Simulation summary

* cassiterite (SnO2), N substituting for O complexed with N substituting for O, charge +1, spin 1/2, about C1 symmetry, nucleus: Sn with 5 O at 2.03 to 2.08 Å and 1 N at 2.13 Å, 2.13 Å from the atom with the most spin: DD-PBE0 on HSE06 geometries (remark: this charge is never the stable one; the isotropic part lacks core polarization) isotropic ¹¹⁹Sn hyperfine coupling a 327 MHz, axial ¹¹⁹Sn hyperfine coupling b (A∥ = a + 2b) 8.87 MHz